Computed values

formula	space group	system	method	ΔEf [eV/atom]
Sc₃GaN₄	Pmn2₁	-	r²SCAN	-1.75
RhSb	Pnma	spin-unpolarized	r²SCAN+rVV10	-0.52
HfVO3	P63/mmc	-	r²SCAN+U	-2.82
Sr₂MoOS₃	P-1	-	r²SCAN	-1.99
GaTiSbO₆	P4₂nm	-	r²SCAN+rVV10	-2.36
Mg2ZnP2	P3m1	-	LAK	-0.61
Cu₃TaO₄	I-42m	-	r²SCAN	-1.38
Co3O2(TeO3)	P-1	-	r²SCAN+U+rVV10	-1.17
YTiNb	P2₁/m	-	r²SCAN	0.07
CaSnGe₂Se₄	P4/mmm	-	r²SCAN+rVV10	-0.74
Y₃NiO₆	Cmc2₁	-	r²SCAN+U	-3.17
CuHfF₂	P1	-	r²SCAN	-2.51